Computed values

* non-crystalline SiO2 with 4.1 surface OH groups per square nanometer, inhibitor layer of pyrrole (bound by pyrrole + OH* → C4H4N* + H2O), 1.45 nm² surface unit cell: r2SCAN+rVV10 (remark: this method missed its lab check on layers' densities and losses; one patch of a glass that a learned potential made; the slab has a lower form; this layer may not form) differential reaction energy per molecule between coverages of 0 and 0.7 nm⁻² 0.33 eV, differential reaction energy per molecule between coverages of 0.7 and 1.4 nm⁻² 0.42 eV, differential reaction energy per molecule between coverages of 1.4 and 2.1 nm⁻² 0.61 eV
* bare (111) face of copper, inhibitor layer of methanesulfonic acid (bound by MeSO3H → CH3SO3* + ½ H2), 1.48 nm² surface unit cell: optB88-vdW//r2SCAN+rVV10 (remark: r2SCAN+rVV10 missed its lab check on layers' densities and losses) differential reaction energy per molecule between coverages of 0 and 0.7 nm⁻² -1.07 eV, differential reaction energy per molecule between coverages of 0.7 and 1.3 nm⁻² -1.03 eV, differential reaction energy per molecule between coverages of 1.3 and 2 nm⁻² -1.02 eV, differential reaction energy per molecule between coverages of 2 and 2.7 nm⁻² -1.07 eV, differential reaction energy per molecule between coverages of 2.7 and 3.4 nm⁻² -1.20 eV, differential reaction energy per molecule between coverages of 3.4 and 4 nm⁻² -1.29 eV
* non-crystalline Al2O3 with 7.2 surface OH groups per square nanometer, inhibitor layer of 1,2-ethanedithiol (bound by ethanedithiol + OH* → C2H5S2* + H2O), 1.11 nm² surface unit cell: ωB97M-V//r2SCAN+rVV10 (remark: r2SCAN+rVV10 missed its lab check on layers' densities and losses; one patch of a glass that a learned potential made; the full layer is unfavourable at 200 °C and 100 Pa; the slab has a lower form) differential reaction energy per molecule between coverages of 1.8 and 2.7 nm⁻² 0.19 eV, differential reaction energy per molecule between coverages of 2.7 and 3.6 nm⁻² 0.56 eV
* bare monoclinic HfO2(001), ordered monolayer of the carboxylic acid C5H10O2 (R-COOH → RCOO* + H*, R = butyl, H* on a surface anion): rev-vdW-DF2 (remark: not checked against measurements; a small difference, which magnifies errors; at one density or more, includes a rearrangement of the surface) differential reaction energy per molecule from 2.53 to 3.79 molecules/nm² (negative = favorable) -2.1 eV
* non-crystalline TiO2 with 4.1 surface OH groups per square nanometer, inhibitor layer of pyridine (bound by pyridine + H* → C5H6N*), 1.46 nm² surface unit cell: optB88-vdW//r2SCAN+rVV10 (remark: r2SCAN+rVV10 missed its lab check on layers' densities and losses; one patch of a glass that a learned potential made) differential reaction energy per molecule between coverages of 0 and 0.7 nm⁻² -1.61 eV
* clean Cu2O(111) surface, ordered monolayer of the carboxylic acid C9H18O2 (R-COOH → RCOO* + H*, R = octyl, H* on a surface anion): optB88-vdW on rev-vdW-DF2 geometries (remark: not checked against measurements; a non-stoichiometric surface may be more stable; a small difference, which magnifies errors; at one density or more, not every molecule is bonded to the surface; at one density or more, protons moved, so the layer isn't quite the equation's product; at one density or more, includes a rearrangement of the surface) differential reaction energy per molecule from 3.23 to 4.84 molecules/nm² (negative = favorable) -1.9 eV
* clean TiN(100), inhibitor layer of 1,3-dimethylimidazol-2-ylidene (bound by IMe → C5H7N2* + ½ H2), 1.78 nm² surface unit cell: rev-vdW-DF2//r2SCAN+rVV10 (remark: r2SCAN+rVV10 missed its lab check on layers' densities and losses) differential reaction energy per molecule between coverages of 3.4 and 3.9 nm⁻² 0.26 eV
* bare (110) face of tungsten, inhibitor layer of thiophene (bound by thiophene → C4H4S*), 1.48 nm² surface unit cell: optB88-vdW//r2SCAN+rVV10 (remark: r2SCAN+rVV10 missed its lab check on layers' densities and losses) differential reaction energy per molecule between coverages of 0 and 0.7 nm⁻² -3.91 eV, differential reaction energy per molecule between coverages of 0.7 and 1.3 nm⁻² -3.73 eV, differential reaction energy per molecule between coverages of 1.3 and 2 nm⁻² -3.90 eV, differential reaction energy per molecule between coverages of 2 and 2.7 nm⁻² -2.87 eV, differential reaction energy per molecule between coverages of 2.7 and 3.4 nm⁻² -0.48 eV
* bare Mo(110), inhibitor layer of trimethoxy(phenyl)silane (bound by SiPh(OMe)3 → SiC9H13O3* + ½ H2), 1.54 nm² cell: rev-vdW-DF2//r2SCAN+rVV10 (remark: r2SCAN+rVV10 missed its lab check on layers' densities and losses) differential reaction energy per molecule between coverages of 0 and 0.7 nm⁻² -3.94 eV, differential reaction energy per molecule between coverages of 0.7 and 1.3 nm⁻² -3.52 eV, differential reaction energy per molecule between coverages of 1.3 and 2 nm⁻² -0.85 eV
* bare (0001) face of ruthenium, inhibitor layer of butanethiol (bound by BuSH → C4H9S* + ½ H2), 1.57 nm² surface unit cell: RPBE//r2SCAN+rVV10 (remark: r2SCAN+rVV10 missed its lab check on layers' densities and losses) differential reaction energy per molecule between coverages of 0 and 0.6 nm⁻² -1.40 eV, differential reaction energy per molecule between coverages of 0.6 and 1.3 nm⁻² -1.32 eV, differential reaction energy per molecule between coverages of 1.3 and 1.9 nm⁻² -1.09 eV, differential reaction energy per molecule between coverages of 1.9 and 2.5 nm⁻² -1.02 eV, differential reaction energy per molecule between coverages of 2.5 and 3.8 nm⁻² -0.96 eV, differential reaction energy per molecule between coverages of 3.8 and 4.4 nm⁻² -0.89 eV